Computed values

At the r2SCAN with HSE06 band edges level, Rh vacancy in BiRhSe (P213) (remark: further charges may be stable) shows a unpaired electrons (charge 0) of 1, a unpaired electrons (charge -1) of 0.00 and a unpaired electrons (charge -2) of 1.

At the r2SCAN with HSE06 band edges level, an indium antisite on the yttrium site in hexagonal YInO₃ (P6₃cm, No. 185) (on the 4b lattice site, (x, y, z) = (1/3, 2/3, 0.04)) shows a zero phonon line (electron capture at charge +1) of 2.96 eV, a relaxation energy (electron capture at charge +1) of 0.92 eV, a mean phonon energy (electron capture at charge +1) of 50 meV, a lower bound on the Huang Rhys factor (electron capture at charge +1) of 18.6, a classical barrier to nonradiative capture (electron capture at charge +1) of 1.12 eV and an emission peak if radiative (electron capture at charge +1) of 2.04 eV.

According to r2SCAN+rVV10, a neutral mercury-site vacancy in stannite-type Cu₂HgSnTe₄ (Hg-rich conditions) has a unrelaxed formation energy of 1.18 eV and a change of net moment of 0.0 μB.

According to r2SCAN with HSE06 band edges, an oxygen-site vacancy in orthorhombic Sn₂O(CN₂) (Pccn, No. 56) (remark: further charges may be stable) has a transition level above valence band (+2/+1) of 0.40 eV, a transition level below conduction band (+2/+1) of 1.60 eV, a transition level above valence band (+1/0) of 0.58 eV and a transition level below conduction band (+1/0) of 1.42 eV.

According to r²SCAN, monoclinic Ag₂CO₃ (P2₁/m, No. 11) has a nearest neighbours (C–O) of 1.28 Å and a nearest neighbours (Ag–O) of 2.22 Å.

According to HSE, monoclinic VOF₃ (Pc, No. 7) has a theoretical layer band gap of 4.99 eV.

At the HSE level, the vacancy–hydrogen complex (V_B–Hᵢ) in h-BN shows a net spin moment (charge 0) of 2 μB, a net spin moment (charge -1) of 1 μB and a net spin moment (charge -2) of 0 μB.

According to r²SCAN, a dilute Te solute in Nb5N6 (P63/mcm) (remark: it replaces Nb; with a chemical potential of -1.92 eV for the replaced atom) has a heat of solution from its element of 5.39 eV.

According to r2SCAN with HSE06 band edges, lithium substituting for zinc in inverse spinel Zn₂SnO₄ (P4₁22, No. 91) (4a position (0, 0.22, 0), optimal growth conditions for forming this defect) has a formation energy with Fermi level in mid gap of 0.98 eV.

At the r2SCAN+rVV10 level, a (0001)-oriented hexagonal HgP₂ surface (P6₃/mmc, No. 194) (top layer Hg, then P, from the bulk band edges) shows an ionization potential of 4.78 eV.

At the HSE level, the yttrium–vacancy complex (Y_La–V_La) in A-type La₂O₃ (remark: the host may rearrange around Y_La–v_La(-1)) shows a net spin moment (charge -1) of 0 μB.

At the r²SCAN level, Si on Hf's site next to Zr on Hf's site in monoclinic HfO2 (P21/c) shows a binding energy (positive if they attract) (Si_Hf(+1) + Zr_Hf(0) → Si_Hf–Zr_Hf(+1)) of 0.03 eV, a binding energy (positive if they attract) (Si_Hf(0) + Zr_Hf(0) → Si_Hf–Zr_Hf(0)) of 0.03 eV and a binding energy (positive if they attract) (Si_Hf(-1) + Zr_Hf(0) → Si_Hf–Zr_Hf(-1)) of 0.01 eV.

According to r2SCAN with HSE06 band edges, a tin-site vacancy in orthorhombic Sr₂Sn (Pnma, No. 62) (remark: further charges may be stable) has a unpaired electrons (charge +2) of 0.00, a unpaired electrons (charge +1) of 1 and a unpaired electrons (charge 0) of 2.

According to r2SCAN+rVV10 with HSE06 band edges, Te on Bi's site in LaBi3Te6 (P21/m) (site 2e at 0.96 0.25 0.7) has a unpaired electrons (charge +1) of 0.00, a unpaired electrons (charge 0) of 1 and a unpaired electrons (charge -1) of 0.00.

At the r2SCAN with HSE06 band edges level, lithium substituting for calcium in monoclinic CaV₂O₆ (C2/m, No. 12) (remark: further charges may be stable) shows a unpaired electrons (charge 0) of 1 and a unpaired electrons (charge -1) of 0.00.

At the r2SCAN+rVV10 level, a (001)-oriented monoclinic GdCBr surface (C2/m, No. 12) (top layer Br, then Gd) shows an outer atoms move out from slab middle (Br) of 0.01 Å.

According to r2SCAN+rVV10 with HSE06 band edges, Al on Zr's site in Zr3Sn2Se8 (C2/m) (site 2a at 0 0 0) has a transition level above valence band (0/-1) of 0.00 eV and a transition level below conduction band (0/-1) of 0.90 eV.

According to r2SCAN with HSE06 band edges, O vacancy in tetragonal YNbO4 (I41/a) (remark: further charges may be stable) has a transition level above valence band (+2/+1) of 3.24 eV, a transition level below conduction band (+2/+1) of 2.22 eV, a transition level above valence band (+1/0) of 4.01 eV and a transition level below conduction band (+1/0) of 1.44 eV.

At the HSE level, C on O's site in Zn2Te3O8 (C2/c) (site 8f at 0.24 0.52 0.46) (remark: further charges may be stable) shows a transition level above valence band (+4/+2) of 1.81 eV, a transition level below conduction band (+4/+2) of 2.94 eV, a transition level above valence band (+2/0) of 2.65 eV, a transition level below conduction band (+2/0) of 2.10 eV, a transition level above valence band (0/-2) of 2.65 eV and a transition level below conduction band (0/-2) of 2.10 eV.

According to r2SCAN with HSE06 band edges, a native oxygen interstitial in inverse spinel Mg₂SnO₄ (Imma, No. 74) (remark: further charges may be stable) has a transition level above valence band (+1/0) of 1.51 eV, a transition level below conduction band (+1/0) of 2.97 eV, a transition level above valence band (0/-1) of 3.80 eV, a transition level below conduction band (0/-1) of 0.68 eV, a transition level above valence band (-1/-2) of 3.95 eV and a transition level below conduction band (-1/-2) of 0.53 eV.

At the r²SCAN level, a (001)-oriented monoclinic FeZn₁₃ surface (C2/m, No. 12) (top layer a half layer of Zn, then 2 Zn) shows a work function of 4.36 eV.

According to r2SCAN with HSE06 band edges, interstitial platinum in wurtzite AlN (remark: further charges may be stable) has a transition level above valence band (+1/0) of 1.81 eV, a transition level below conduction band (+1/0) of 3.79 eV, a transition level above valence band (0/-1) of 4.81 eV, a transition level below conduction band (0/-1) of 0.79 eV, a transition level above valence band (-1/-2) of 5.34 eV and a transition level below conduction band (-1/-2) of 0.26 eV.

According to r2SCAN with HSE06 band edges, a fluorine-site vacancy in tetragonal BaSr₂GaO₄F (I4/mcm, No. 140) has a unpaired electrons (charge +1) of 0.00, a unpaired electrons (charge 0) of 1 and a unpaired electrons (charge -1) of 0.00.

At the r²SCAN level, a (111)-oriented cubic PrFe₄Sb₁₂ surface (Im3̄, No. 204) (top layer a half layer of Fe, then 3 Sb) shows a mean surface energy of 0.87 J/m² and a mean tensile surface stress averaged over directions of 0.4 N/m.